Calculated properties

4H-SiC, H_i–Mg_Si pair, Si site with quasi-cubic stacking, spin magnetic moments of 2 μB in the +1 charge state and 1 μB in the 0 charge state, with the +1 state in a metastable atomic configuration; DD-r2SCAN (remark: from an extrapolated curve; such barriers missed their lab check, and real ones can be far lower); classical capture barrier from the configuration-coordinate curves (hole capture at charge 0): 0.01 eV
GaN, V_Ga–S_N pair, μ_tot(q = -1) = 1 μB, μ_tot(q = -2) = 0 μB; DD-r2SCAN (remark: such barriers missed their lab check, and real ones can be far lower); classical capture barrier from the configuration-coordinate curves (electron capture at charge -1): 0.25 eV; Marcus capture barrier (electron capture at charge -1): 0.29 eV; Marcus capture barrier (hole capture at charge -2): 0.93 eV
baddeleyite-type HfO2, V_O–S_O pair, first O site 3-coordinate by Hf, mean 2.08 Å, second O site 3-coordinate by Hf, mean 2.08 Å, spin-only moments 1 μB (charge +3) and 0 μB (charge +2), charge +2 in a higher-lying local minimum; hybrid DFT (HSE06) (remark: it has rearranged away from the named sites; one charge is never the lowest (negative U); the host also self-traps holes; such barriers missed their lab check, and real ones can be far lower); classical capture barrier from the configuration-coordinate curves (hole capture at charge +2): 0.00 eV; Marcus capture barrier (hole capture at charge +2): 0.00 eV
c-In2O3, Te_O center, μ_tot(q = +1) = 1 μB, μ_tot(q = 0) = 0 μB; DFT (r2SCAN) (remark: one charge is never the lowest (negative U); the host also self-traps holes; such barriers missed their lab check, and real ones can be far lower); classical capture barrier from the configuration-coordinate curves (hole capture at charge 0): 0.17 eV
ordered Hf0.5Zr0.5O2 [Pc, monoclinic], H_i–C_O pair, O site, 2 Hf + 1 Zr neighbours at a mean 2.11 Å, net moment 1 μB at charge +2 and 0 μB at charge +1, metastable form at charge +1; HISS (remark: it has rearranged away from the named sites; one charge is never the lowest (negative U); the host also self-traps holes; such barriers missed their lab check, and real ones can be far lower); classical capture barrier from the configuration-coordinate curves (hole capture at charge +1): 0.74 eV; Marcus capture barrier (hole capture at charge +1): 0.68 eV
ZnO, vanadium substituting for zinc, μ_tot(q = +3) = 0 μB, μ_tot(q = +2) = 1 μB; hybrid DFT (HSE06) (remark: such barriers missed their lab check, and real ones can be far lower); classical capture barrier from the configuration-coordinate curves (electron capture at charge +3): 0.10 eV; Marcus capture barrier (electron capture at charge +3): 0.13 eV; classical capture barrier from the configuration-coordinate curves (hole capture at charge +2): 0.04 eV; Marcus capture barrier (hole capture at charge +2): 0.04 eV
sinoite (Si2N2O), Sc_Si center, μ_tot(q = +1) = 2 μB, μ_tot(q = 0) = 1 μB; hybrid DFT (HSE06) (remark: from an extrapolated curve; such barriers missed their lab check, and real ones can be far lower); classical capture barrier from the configuration-coordinate curves (hole capture at charge 0): 0.17 eV; Marcus capture barrier (hole capture at charge 0): 0.18 eV
β-Ga2O3 [C2/m], S on O's site next to a vacancy of O, on the O site with 3 Ga neighbours at a mean 1.91 Å and the O site with 3 Ga neighbours at a mean 1.91 Å, net spin 0 μB at charge +2 and 1 μB at charge +1, in a metastable form at charge +2; hybrid DFT (HSE06) (remark: one charge is never the lowest (negative U); one vibration describes it poorly; from an extrapolated curve; such barriers missed their lab check, and real ones can be far lower); classical capture barrier from the configuration-coordinate curves (electron capture at charge +2): 0.10 eV; Marcus capture barrier (electron capture at charge +2): 0.08 eV